Computed values

ordered InP₀.₂As₀.₄Sb₀.₄ (R3m), (11-20) facet, thickness t = 4.5 Å; DFT-LDA; ionization potential (IP) 5.20 eV
Pb₃S₂Se₂Sn₅Te₄ (P1); GGA-PBEsol; energy of mixing ΔE_mix (reference states: Pb₄SSeTe₂ and Sn₄SSeTe₂, both in space group C2/m) 4.275 meV/atom
NbTi₅ (P6/mmm), Hf_Ti (14-fold site), site fraction 1/30; r2SCAN+SOC; DOS within ~0.4 eV of EF 1.139 states/eV per atom
Ge₃N₄ (trigermanium tetranitride) (I-43d), neutral Nᵢ, cell size N_atoms = 28; PBE+D3(BJ); cell spin magnetic moment 1 μB; largest atomic spin magnetic moment 0.305 μB